Compound & Space group & Case & Method & Remark & Result \\
\hline
Zr3SeTe5 & P3m1 & neutral interstitial H atom, 36-atom cell & LDA & - & average DOS within approximately ±0.4 eV of the Fermi level 0.306 states/eV per atom \\
manganese chromium aluminum boride (MnCr3Al4B4) & Cm & - & r²SCAN & - & average DOS within approximately ±0.4 eV of the Fermi level 0.540 states/eV per atom \\
Ti2Co3Ni intermetallic & R-3m & - & r²SCAN & doubtful: the cells may be in different spin or electronic states, so their differences needn't come from the stated change & average DOS within approximately ±0.4 eV of the Fermi level 1.306 states/eV per atom \\
strontium gold indium germanide (Sr3AuIn3Ge2) & P31m & neutral Ge-site vacancy, 27-atom cell & HSE06 & - & average DOS within approximately ±0.4 eV of the Fermi level 0.220 states/eV per atom \\
ZrRhAl2 intermetallic & P4/mmm & Ga replacing Al, 1 in 16 & HISS & - & average DOS within approximately ±0.4 eV of the Fermi level 0.416 states/eV per atom \\
CrB-type nickel monoboride & - & - & PBEsol & - & average DOS within approximately ±0.4 eV of the Fermi level 0.312 states/eV per atom \\
Mg15Co intermetallic & P-6m2 & Zn replacing Mg (site 5 of 5), 1 in 45 & r²SCAN & doubtful & average DOS within approximately ±0.4 eV of the Fermi level 0.347 states/eV per atom; cell spin magnetic moment 5.415 Bohr magnetons \\
L12 Fe3Ge & - & Pd replacing Ge, 1 in 8 & BLYP & - & average DOS within approximately ±0.4 eV of the Fermi level 0.787 states/eV per atom; near-E_F spin polarization -42.19 %; largest local spin magnetic moment μ_spin 2.273 Bohr magnetons \\